Simulation summary

rev-vdW-DF2 run on a-SiO₂ terminated by OH at an areal density of 4.1 nm⁻², band of the antisymmetric deformation of CH3 bonded to O (4 modes per cell) at the reacting site after the step O-H* + SiPh(OMe)3 → O-SiPh(OMe)2* + MeOH, A_cell = 1.5 nm² (remark: such values missed their lab check in r2SCAN+rVV10; one small patch, and a learned potential made the glass; the product may have lower forms) finished: intensity-weighted harmonic frequency ΣI_iω_i/ΣI_i = 1446 1/cm
r2SCAN+rVV10 run on fluorinated α-Al2O3(0001), with 5.1 terminal F and 5.1 bridging F per nm², band of the Al-F stretch of F bonded to Al (mixed with the motion of the slab's own bonds; 7 modes per cell), A_cell = 1.4 nm² (remark: such values missed their lab check in r2SCAN+rVV10) finished: intensity-weighted harmonic frequency ΣI_iω_i/ΣI_i = 945 1/cm
ωB97X-D3(BJ) run on gaseous SnOCl2⁺, doublet, cation of: dichlorooxotin finished: ω_harm (mode 1 of 6, numbered by increasing wavenumber) = 100 1/cm, ω_harm (mode 2 of 6, numbered by increasing wavenumber) = 124 1/cm, ω_harm (mode 3 of 6, numbered by increasing wavenumber) = 126 1/cm, ω_harm (mode 4 of 6, numbered by increasing wavenumber) = 431 1/cm, ω_harm (mode 5 of 6, numbered by increasing wavenumber) = 488 1/cm, ω_harm (mode 6 of 6, numbered by increasing wavenumber) = 688 1/cm
rev-vdW-DF2 run on otherwise H-passivated Si(001)-(2×1) surface, band of the Ge-H stretch of GeH bonded to three Si (one mode per cell) at the reacting site after the step Cl* + H* → HCl(g) (with one atom from each of two neighbouring top atoms that aren't dimerised (SiH-Cl and GeH-H); each site atom also has an outer H), A_cell = 2.4 nm² (remark: the product may have lower forms) finished: harmonic vibrational wavenumber ν̃ = 1984 1/cm
ωB97X-D3(BJ) run on gaseous As4⁺, doublet, cation of: tetraarsenic finished: ω_harm (mode 1 of 6, numbered by increasing wavenumber) = 157 1/cm, ω_harm (mode 2 of 6, numbered by increasing wavenumber) = 191 1/cm, ω_harm (mode 3 of 6, numbered by increasing wavenumber) = 212 1/cm, ω_harm (mode 4 of 6, numbered by increasing wavenumber) = 312 1/cm, ω_harm (mode 5 of 6, numbered by increasing wavenumber) = 313 1/cm, ω_harm (mode 6 of 6, numbered by increasing wavenumber) = 390 1/cm
DFT-HSE06 run on 2H-WS2 (space group P63/mmc), interstitial H, 2H polytype, at the measured lattice, charge 0, Cs symmetry, local vibrational mode: the 3rd highest of 4, a bend or wag of H across its bond to S finished: ω_harm = 600 1/cm
rev-vdW-DF2 run on hydroxylated monoclinic HfO₂(001) (bridging OH density 7.6 nm⁻²), band of the bend of OH bonded to two Hf (mixed with the bend of OH bonded to three Hf; the 4th highest in wavenumber of 5 such; one mode per cell) at the reacting site after the step O-H* + HfCl4 → O-HfCl3* + HCl, A_cell = 1.1 nm² (remark: such values missed their lab check in r2SCAN+rVV10; the product may have lower forms; less sure, as it couples to atoms that were held) finished: harmonic vibrational wavenumber ν̃ = 607 1/cm
RPBE at r2SCAN's lattice run on indium gallium zinc oxide (space group P2/m), complex of a magnesium atom occupying a zinc lattice site and a silicon atom occupying a gallium lattice site, Ga and Zn ordered in rows, charge +1, C1 symmetry, local vibrational mode: the highest of 4, mainly a stretch of O-Si (remark: its lab check passed, but had no case like this) finished: ω_harm = 896 1/cm
PBEsol at r2SCAN's lattice run on wurtzite zinc monoxide, oxygen self-interstitial, charge 0, C1 but nearly Cs symmetry, local vibrational mode: the 2nd highest of 4, mostly of atoms other than the defect's O (remark: its lab check passed, but had no case like this; may lie within the host's longitudinal optical band) finished: ω_harm = 598 1/cm
HSE06 at r2SCAN's lattice run on sinoite (disilicon dinitride oxide), complex of an oxygen vacancy and hydrogen in an interstitial position, charge -1, C1 symmetry, local vibrational mode: the highest of 2, mainly a stretch of Si-H finished: ω_harm = 1875 1/cm
DFT-PBEsol run on otherwise clean GaN(10-10), band of the N-H stretch of NH bonded to three Ga (one mode per cell) at the reacting site before the step H* + H* → H2(g) (at two bonded surface atoms (Ga-H and N-H)), A_cell = 1.3 nm² finished: harmonic vibrational wavenumber ν̃ = 3363 1/cm
DFT-PBEsol run on Ir(111), with a quarter layer of O in fcc hollows (2×2), band of the antisymmetric Ir-O stretch of O bonded to three Ir (8 modes per cell), A_cell = 1.0 nm² (remark: such values missed their lab check in r2SCAN+rVV10) finished: intensity-weighted harmonic frequency ΣI_iω_i/ΣI_i = 397 1/cm
r2SCAN+rVV10 run on bare Ru(0001) surface, band of the Ru-O stretch of O bonded to Mo and Ru (mixed with the skeletal bend at Mo bonded to Cl, two O and three Ru; Mo-Cl stretch of Cl bonded to Mo; the higher in wavenumber of 2 such; one mode per cell) at the reacting site after the step MoO2Cl2 → MoO2Cl* + Cl*, A_cell = 1.0 nm² (remark: such values missed their lab check in r2SCAN+rVV10; the product may have lower forms) finished: harmonic vibrational wavenumber ν̃ = 433 1/cm
r2SCAN+rVV10 run on clean Si0.5Ge0.5(001)-2×1, band of the symmetric Si-H stretch of SiH3 bonded to Si (one mode per cell) at the reacting site after the step SiH4(g) → SiH3* + H* (at the two atoms of one dimer (bare Si and bare Si)), A_cell = 2.5 nm² (remark: the product may have lower forms) finished: harmonic vibrational wavenumber ν̃ = 2191 1/cm, anharmonic wavenumber estimated from a Morse potential = 2113 1/cm, vibrational wavenumber in the harmonic approximation with hydrogen exchanged for deuterium = 1560 1/cm
HSE06 at r2SCAN's lattice run on bixbyite In2O3 (space group Ia-3), N on O's site next to interstitial H, charge 0, C1 symmetry, local vibrational mode: the highest of 4, mainly a stretch of N-H finished: ω_harm = 3376 1/cm
rev-vdW-DF2 run on β-Si3N4(0001) with 6.0 NH2 and 6.0 NH per nm², band of the antisymmetric N-H stretch of hydrogen-bonded NH2 bonded to Hf and Si (one mode per cell) at the reacting site after the step N-H* + Hf(OMe)4 → N-Hf(OMe)3* + MeOH, 1.5 nm² cell (remark: such values missed their lab check in r2SCAN+rVV10; the product may have lower forms) finished: harmonic vibrational wavenumber ν̃ = 3390 1/cm